At the LAK on r²SCAN geometries level, a Zn atom (bonded to 4 O; to 5 O without the defect; 3.63 Å from the defect) at interstitial H (charge -1; as H on metal; nearest metals In at 1.7 Å, Ga at 2.9 Å, In at 2.9 Å, Ga at 3.4 Å and Ga at 3.5 Å) in low-density non-crystalline InGaZnO4 (mass density 5.53 g/cm³) (remark: such values missed their lab check; a learned potential made the glass; usually not the lowest form at this charge; includes a lasting rearrangement of the glass) shows a ⁶⁷Zn NQCC (C_Q) of -17.2 MHz.